Computed values

Al2TeS4 [P-1, No. 2] by r2SCAN+rVV10 -> formation energy -0.8 eV per atom
Cr4Si3 [C2/m, No. 12] by r²SCAN -> formation energy 0.0 eV per atom